Calculated properties

| compound | case | theory | quadrupole coupling eQVzz/h of ²⁷Al [MHz] | net spin on the atom (in its Voronoi cell) [electrons] |
|---|---|---|---|---|
| w-AlN | complex formed by a missing Al atom and Sc on the Al site, charge -2, spin 1/2, about C1 symmetry, nucleus: Al with 4 N at 1.87 to 1.90 Å, 1.87 Å from the atom with the most spin, the lower in isotropic coupling's size of 2 such | PBEsol on HSE06 geometries | 3.87 | 0.000 |